First-principles data

Crystal	Space group	System	Functional	Remark	Magnetic moment [μB/atom]
intermetallic FeIr7	Fm-3m	at 5 GPa	HSE06	not the ground state	0.61
CoFI	P21/m	-	BEEF-vdW	-	1.00
intermetallic Sc3Co2Ga	P4/mmm	-	HSE06	-	0.23
Mn2Ga2Ge	P-3m1	-	LDA	-	0.76
intermetallic TiAu5	Cmmm	-	HSE06	-	0.19
intermetallic Pd5Mn	Cmmm	-	r2SCAN+rVV10	-	0.95
intermetallic MgTaCo2	P4/mmm	-0.8% biaxial strain in the (001) plane	PBEsol	-	0.14
CrTiSi3C5	P3m1	-	WC	-	0.20
intermetallic FePdCu2	P4mm	-	PBEsol+SOC	-	0.75
intermetallic FeRh3Al2	P4/mmm	-	HISS	-	0.80
intermetallic CoNiZnSn	F-43m	-	PBEsol+SOC	-	0.13
TiO3	R-3m	-	vdW-DF	doubtful: a missing or small moment may come from starting with too little spin, or none	0.00
PbRuTeO6	P312	-	LDA	-	0.22
Cr2O3	R-3c	-	HSE06	not the ground state	1.20
intermetallic MnRh2Al3	P4/mmm	+3% biaxial strain in the (110) plane, other dimensions held	LDA	-	0.40
intermetallic NbCo2Pt	Fm-3m	-	LAK	-	0.94